Simulation summary

DFT-r2SCAN run on amorphous InGaZnO4 of low density (5.24 g/cm³), Zn atom (bonded to 4 O at 1.89 to 2.10 Å), defect-free, quenched sample 3 (remark: such values missed their lab check; a learned potential made the glass) finished: nuclear quadrupole coupling constant C_Q of ⁶⁷Zn = 24.1 MHz, quadrupolar asymmetry = 0.70